First-principles data

methylated amorphous SiO2 (a model of SiOCH), with 2.8 Si-CH3 and 1.4 OH per nm², reaction [C8H17O3P]H* + RuO4 → [C8H17O3P]ORuO2(OH)* at a full inhibitor layer of octylphosphonic acid (bound by OctPO3H2 + OH* → PC8H18O3* + H2O; 0.7 per nm²), 1.45 nm² cell, gas at 10 Pa by transition-state theory on HSE06-D3(BJ)//r²SCAN+rVV10 (remark: not checked against measurements; its electronic state is in doubt; one patch of a glass that a learned potential made; the slab may have a lower form; with estimated vibrations) → Arrhenius activation energy at 250 °C, relative to the adsorbed state 0.88 eV, log10 of the surface reaction rate constant relative to the adsorbed state, k in s⁻¹, T = 250 °C 3.8, log10 of the rate constant of the reverse reaction in s⁻¹ at 250 °C -11.7, lg of the reactive collision probability at the surface at 250 °C -7.9
clean (111) facet of Cu, reaction HfCp(OMe)3 → C8H13HfO3* + H* (by C-H scission; HfCp(OMe)3 = (cyclopentadienyl)trimethoxohafnium), in-plane cell area 0.88 nm², pressure of the gas 10 Pa by transition-state theory on optB88-vdW//r²SCAN+rVV10 (remark: r2SCAN+rVV10 missed its lab check on sticking probabilities; crowded by its periodic images; with estimated vibrations) → Arrhenius activation energy at 250 °C, relative to the adsorbed state 1.30 eV, log10 of the surface reaction rate constant relative to the adsorbed state, k in s⁻¹, T = 250 °C -0.2, log10 of the rate constant of the reverse reaction in s⁻¹ at 250 °C 3.8, lg of the reactive collision probability at the surface at 250 °C -11.0
amorphous HfO2 with 6.7 OH per nm², reaction [C5H7O2]* + HfCp2Me2 → Me* + [C5H7O2]Hf(C5H5)2Me* (HfCp2Me2 = bis(cyclopentadienyl)dimethylhafnium) at a full inhibitor layer of acetylacetone (enol) (bound by Hacac + OH* → C5H7O2* + H2O; 3.3 per nm²), less one molecule per cell,, 1.19 nm² cell, gas at 10 Pa by transition-state theory on optB88-vdW//r²SCAN+rVV10 (remark: not checked against measurements; an unconfirmed saddle; one patch of a glass that a learned potential made; with estimated vibrations) → Arrhenius activation energy at 250 °C, relative to the adsorbed state 1.41 eV, log10 of the surface reaction rate constant relative to the adsorbed state, k in s⁻¹, T = 250 °C -2.3, log10 of the forward rate per site in s⁻¹ at 250 °C, ignoring the reverse reaction -9.3
clean (0001) facet of Ru, reaction Hf(MeCp)2Me(OMe) → C14H19HfO* + H* (by C-H scission; Hf(MeCp)2Me(OMe) = methoxo(methyl)bis(methylcyclopentadienyl)hafnium) at a full inhibitor layer of aniline (bound by aniline → C6H6N* + ½ H2; 1.9 per nm²), in-plane cell area 1.57 nm², pressure of the gas 10 Pa by transition-state theory on rev-vdW-DF2//r²SCAN+rVV10 (remark: not checked against measurements; with estimated vibrations) → Arrhenius activation energy at 250 °C, relative to the adsorbed state 0.40 eV, log10 of the surface reaction rate constant relative to the adsorbed state, k in s⁻¹, T = 250 °C 6.6, log10 of the rate constant of the reverse reaction in s⁻¹ at 250 °C 5.7, lg of the reactive collision probability at the surface at 250 °C -4.5
amorphous Si3N4 with 4.3 NH2 and 4.3 NH per 100 Å² of surface, reaction N-H* + Ru(EtCp)(dmpd) → N-Ru(EtCp)* + Hdmpd (Ru(EtCp)(dmpd) = (2,4-dimethylpentadienyl)(ethylcyclopentadienyl)ruthenium) at a full inhibitor layer of butanal (bound by butanal → C4H8O*; 0.9 per nm²), in-plane cell area 1.16 nm², pressure of the gas 10 Pa by transition-state theory on optB88-vdW//r²SCAN+rVV10 (remark: not checked against measurements; crowded by its periodic images; from a constrained structure, not a true saddle; its edge-sharing tetrahedra may be unusually reactive; one patch of a glass that a learned potential made; the slab has a lower form; with estimated vibrations) → Arrhenius activation energy at 250 °C, relative to the adsorbed state 1.45 eV, log10 of the surface reaction rate constant relative to the adsorbed state, k in s⁻¹, T = 250 °C 0.3
a-Al2O3 slab with 7.2 surface OH per nm², reaction O-H* + Si3H8 → O-SiH(SiH3)2* + H2, in-plane cell area 1.11 nm², pressure of the gas 10 Pa by transition-state theory on ωB97M-V//r²SCAN+rVV10 (remark: r2SCAN+rVV10 missed its lab check on sticking probabilities; a higher saddle may lie on the way; includes a surface proton's move; one patch of a glass that a learned potential made; other bonds change too; the slab has a lower form) → Arrhenius activation energy at 250 °C, relative to the adsorbed state 1.11 eV, log10 of the surface reaction rate constant relative to the adsorbed state, k in s⁻¹, T = 250 °C 0.7
bare W(110), reaction Zr(NMe2)4 → C8H23N4Zr* + H* (by C-H scission; Zr(NMe2)4 = tetrakis(dimethylamido)zirconium) at a full inhibitor layer of acetic acid (bound by AcOH → C2H3O2* + ½ H2; 7.4 per nm²), 1.48 nm² cell, gas at 10 Pa by transition-state theory on rev-vdW-DF2//r²SCAN+rVV10 (remark: not checked against measurements; the inhibitors move aside, over an unknown barrier; with estimated vibrations) → Arrhenius activation energy at 250 °C, relative to the adsorbed state 2.70 eV, log10 of the surface reaction rate constant relative to the adsorbed state, k in s⁻¹, T = 250 °C -18.1, log10 of the rate constant of the reverse reaction in s⁻¹ at 250 °C 1.7, lg of the reactive collision probability at the surface at 250 °C -33.2
bare TiN(100), reaction Ru(EtCp)(dmpd) → Ru(dmpd)* + EtCp* (Ru(EtCp)(dmpd) = (2,4-dimethylpentadienyl)(ethylcyclopentadienyl)ruthenium) at a full inhibitor layer of 3-hexyne (bound by hexyne → C6H9* + ½ H2; 2.8 per nm²), 1.78 nm² cell, gas at 10 Pa by transition-state theory on rev-vdW-DF2//r²SCAN+rVV10 (remark: not checked against measurements; a surface atom is drawn up, over an unknown barrier; from a constrained structure, not a true saddle; with estimated vibrations) → Arrhenius activation energy at 250 °C, relative to the adsorbed state 5.19 eV, log10 of the surface reaction rate constant relative to the adsorbed state, k in s⁻¹, T = 250 °C -36.1, lg of the reactive collision probability at the surface at 250 °C -49.0